Computed values

LAK on r2SCAN geometries gives a Zn atom (neighbours O at 1.94, 1.94, 1.94 and 2.11 Å; nearest metal Zn at 2.86 Å; 7.27 Å from the defect) at an O vacancy holding one H (charge 0; as H on metal; the missing O was bonded to 1 Ga and 2 Zn; nearest metals Zn at 1.8 Å, Zn at 2.1 Å, Zn at 2.7 Å, Ga at 2.7 Å and Zn at 2.8 Å) in Ga-Zn-O in the amorphous phase (Ga:Zn at. ratio 1:5) (remark: not checked against measurements; a learned potential made the glass; the isotropic part lacks core polarization; this form is never the stable one in HSE06) an isotropic ⁶⁷Zn hyperfine coupling of 8.3 MHz, a principal ⁶⁷Zn hyperfine value (smallest in size) of 7.3 MHz, a principal ⁶⁷Zn hyperfine value (middle in size) of 7.6 MHz and a principal ⁶⁷Zn hyperfine value (largest in size) of 10.1 MHz.